First-principles data

Calculations on an added F atom (bonded to 1 Sn at 2.10 Å, 1 Ga at 2.12 Å and 1 Zn at 2.18 Å; 5.9 Å into the amorphous InGaZnO4 from the interface) at Sn on Ga's site with added F (charge 0; 5.0 Å into the amorphous InGaZnO4 from the interface) in a stack of amorphous SiO₂ on an amorphous InGaZnO₄ substrate (structural model 2) with hybrid DFT (HSE06) (remark: one small model of the interface) yield an intrinsic-atomic-orbital (IAO) charge of F (ground state) of -0.56 e.